First-principles data

CuVF<sub>4</sub> (P2<sub>1</sub>/c) / r2SCAN / shear modulus 24 GPa / Young's modulus 63 GPa
calcium perrhenate (CaRe<sub>2</sub>O<sub>8</sub>) (P-3) / r2SCAN / shear modulus 16 GPa / Young's modulus 39 GPa
Cu<sub>2</sub>AuVSe<sub>4</sub> (P-42c) / r2SCAN / shear modulus 20 GPa / Young's modulus 51 GPa
Hf<sub>2</sub>AuC (P6<sub>3</sub>/mmc) / r2SCAN / shear modulus 64 GPa / Young's modulus 170 GPa
TiW (Cmmm) / r2SCAN / shear modulus 66 GPa / Young's modulus 178 GPa
La2TeBr2 (R-3m) / r2SCAN+rVV10 / shear modulus 11 GPa / Young's modulus 29 GPa
MgAl<sub>2</sub> (Fd-3m) / r2SCAN / shear modulus 33 GPa / Young's modulus 85 GPa
Tm<sub>3</sub>O<sub>4</sub>F (C2/c) / r2SCAN / shear modulus 78 GPa / Young's modulus 201 GPa
PbTh<sub>2</sub>O<sub>2</sub> (I4/mmm) / r2SCAN / shear modulus 44 GPa / Young's modulus 116 GPa
Cs<sub>4</sub>OCl<sub>2</sub> (Cmmm) / r2SCAN+rVV10 / shear modulus 5 GPa / Young's modulus 14 GPa
ZnGa2SnP4 (I-42m) / r2SCAN / shear modulus 50 GPa / Young's modulus 124 GPa
Au5CdSi (Cmcm) / r2SCAN / shear modulus 17 GPa / Young's modulus 48 GPa